First-principles data

Compound	System	Functional	Remark	Polar displacement of the cations relative to the anions in the film's middle (in-plane magnitude) [Å]	Polar displacement of the cations relative to the anions in the film's middle (out-of-plane magnitude) [Å]
vacuum-separated HfO₂ (112) slab containing 8 cation planes and constructed from the tetragonal structure (space group P42/nmc)	indexed on a 3.6 × 3.6 × 5.2 Å cell, with 1 × (O added as a peroxide) on each face per 36 Å² cell	r2SCAN+rVV10	not checked against measurements	0.050	0.000